Calculated properties

crystal	case	method	remark	Bader charge of Zn (ground state) [e]	Bader charge of Zn (with the core hole, counting its charge) [e]
hydroxyl-terminated wurtzite ZnO(0001) with bridging OH at a surface density of 5.6 nm⁻²	surface Zn atom (bonded to 3 O, and to S of the adsorbate; 1.3 Å below the adsorbate-free surface's top heavy atom) beside intact adsorbed EtSH, surface coverage 0.92 nm⁻²	r2SCAN on r2SCAN+rVV10 geometries	the slab has an unscreened polarization field; at best metastable, as a reacted form is lower; a bond of the surface opens	1.23	1.79